First-principles data

With r²SCAN+rVV10, we obtain for P at the coincidence interface of Ir(111) with two sheets of graphene (one solute atom per 0.83 nm², matched at 13:16 surface cells, rotated by 13.9°, graphene strained by -0.5% and -0.5%) (remark: not checked against measurements; an idealized interface, with no sites tried inside the graphene) a ΔE_seg^s, bulk Ir substitutional site → Ir fracture surface (negative if segregation is favored) of -3.65 eV.

With r²SCAN, we obtain for Mg-doped Σ3 (111)[1-10] symmetric tilt grain boundary of fcc Ir (Γ = 1/0.77 atoms/nm²) (remark: not checked against measurements) an E(solute at its most stable site on either fracture surface) − E(solute on a substitutional site in bulk Ir) of -0.71 eV.